* tetragonal CuPtWTi in P4mm, #99: PET-OMAD-S (machine-learned potential) ΔE_f -0.20 eV atom⁻¹